DFT results

- bare α-Al2O3(0001), Br atom (bonded to Br) of intact adsorbed Br2, coverage 0.73 per nm²: r2SCAN ΔSCF on r2SCAN+rVV10 geometries (remark: not checked against measurements) initial-state contribution to the Br 3d5/2 core-level shift relative to Br bonded to Br in gas-phase Br2 -0.58 eV